Simulation summary

We ran HSE06 on a sheet of Sb2S3 (space group R-3m) (1 layer) and found that its electron affinity χ is 4.9 eV.
We ran PBE on a thin film exposing the (110) face of FeRh (~10 Å thick) and found that its magnetic moment per atom is 2.1 Bohr magnetons per atom.
When the neutral V(Ga) defect (next to 2 S and 2 Te) in Ga2Te2S (space group Cc) (40 atoms per supercell) is calculated with r2SCAN (remark: doubtful: the moment doesn't fit the electron count, so bands are partly filled on this k-mesh), the net μ_spin per cell is 0.753 μ_B and the maximum atom-resolved spin moment is 0.117 μ_B.
We ran PBEsol on the (010) surface of Ga2AlAs3 (space group Imm2) (slab thickness = 18.1 Å) and found that its IP is 5.1 eV.
When AlN (phase not stated) is measured, the electron affinity is 1.9 eV (clean surface, approximate). When the (110) surface of AlN (space group F-43m) (slab thickness = 9.3 Å) is calculated with PBE, the electron affinity χ is 2.9 eV.
When the (100) surface of Cd2HgTe3 (space group I-4m2) (slab thickness = 7.1 Å) is calculated with WC, the theoretical minimum vertical band gap is 1.100 eV.
When the Mn(Ni) defect in NiCu2 (space group Fm-3m) (substitution level 1/8) is calculated with PET-OMat-S+D3(BJ) (machine-learned potential), the energy of substitution is 0.4 eV.
We ran r2SCAN on a neutral Hf vacancy in HfReSi (space group P31m) (27-atom cell) and found that its average DOS within approximately ±0.4 eV of the Fermi level is 0.474 states/eV per atom.
When Ga3As2Sb (space group Imm2) is calculated with revTPSS (remark: doubtful: it includes the strain energy of another functional's geometry), the heat of formation is -0.2 eV per atom.
We ran r2SCAN on the neutral C(Si) defect (site 1 of 2) in TiSiC2 (space group P3m1) (32 atoms per supercell) and found that its theoretical largest Eg near the Fermi energy is 1.163 eV and its theoretical energy of the lowest unoccupied state relative to the highest occupied state is 1.163 eV.
When the neutral V(N) defect (site 3 of 4) in GeSi2N4 (space group P2_1/m) (28 atoms per supercell) is calculated with PBEsol (remark: doubtful), the net μ_spin per cell is 0.458 μ_B and the maximum atom-resolved spin moment is 0.067 μ_B.
When the (010) surface of InGaAl2N4 (space group Cm) (4.9 Å film) is calculated with PBE, the average nearest-neighbour interatomic distance is 1.884 Å, the distance between the top and bottom atomic planes of the slab is 3.486 Å and the separation of the closest pair of atoms is 1.800 Å.
As measured, undoped SiC (α (mainly 6H), P63mc) has a band gap of 2.86 eV (298 K). When As substituting for C (site 1 of 3) in 6H-SiC (space group P63mc) (1 in 24) is calculated with PBE, the theoretical largest Eg near the Fermi energy is 0.574 eV and the theoretical energy of the lowest unoccupied state relative to the highest occupied state is 0.000 eV.
We ran LDA on ScZnAlO4 (space group Imma) and found that its CBM effective mass is 0.39 m₀.
We ran HSE06 on the (11-20) surface of ordered PbS0.5Se0.5 (space group R-3m) (slab thickness = 8.6 Å) and found that its IP is 5.1 eV.
When the neutral V(Mo) defect (site 4 of 5) in TaWMo5P7 (space group P3m1) (42 atoms per supercell) is calculated with PBE, the average outward displacement of the defect's nearest neighbors is -0.072 Å and the largest atomic shift in the host crystal is 0.076 Å.
When NbCoCu (space group Imma) is calculated with LDA, the average DOS within approximately ±0.4 eV of the Fermi level is 1.276 states/eV per atom and the maximum atom-resolved spin moment is 0.000 μ_B.
We ran PBE on the (110) surface of Pb6S5Se (space group P2/m) (slab thickness = 3.7 Å) and found that its specific surface energy is 0.4 J m-2.
When the In(Sn) defect in rutile SnO2 (substitution level 1/8) is calculated with PBEsol, the energy of substitution is 2.4 eV.
We ran AM05 on the Cu(Ir) defect in PdCoIr2Si8 (space group Cmmm) (substitution level 1/4) and found that its average DOS within approximately ±0.4 eV of the Fermi level is 0.224 states/eV per atom.
We ran PBEsol on the neutral V(Ba) defect in B1 BaS (32 atoms per supercell) (remark: doubtful: the moment doesn't fit the electron count, so bands are partly filled on this k-mesh) and found that its net μ_spin per cell is 1.403 μ_B and its maximum atom-resolved spin moment is 0.221 μ_B.
We ran PBEsol on the As(Se) defect in FeSe (space group P6_3/mmc) (dopant: As, 25%) (remark: doubtful) and found that its cell length a is 3.666 Å, its average of the 6 shortest interatomic distances from the doping site is 2.427 Å and its change in cell volume per atom is -3.120 %.
We ran PBE on the (11-20) surface of MgZnO2 (space group R-3m) (6.0 Å film) and found that its IP is 4.6 eV.
We ran PBEsol on In2AlN2P (space group P3m1) and found that its cell length a is 3.598 Å and its c-axis length is 17.89 Å.